First-principles data

We ran r2SCAN on Hf_As⁰ in Hf₆CuAs₂ (hafnium copper arsenide) [P31m, No. 157] (27-atom cell) and found that its density of states within about 0.4 eV of the Fermi level is 0.698 states/eV per atom.
We ran PBEsol on intermetallic FeCoNi₃ [I4mm, No. 107] and found that its density of states within about 0.2 eV of the Fermi level is 1.138 states/eV per atom, its spin polarisation near the Fermi level is -66.08 % and its largest spin moment on one atom is 2.512 μB.
We ran HSE06 on the (010) surface of La3NiSi3 [Imm2] (4.3 Å film) and found that its theoretical band gap is 0.00 eV.
We ran LDA on Tl₂MgSiTe₄ [I4̄2m, No. 121] (remark: doubtful: it includes the strain energy of another functional's geometry) and found that its formation energy is -0.33 eV per atom.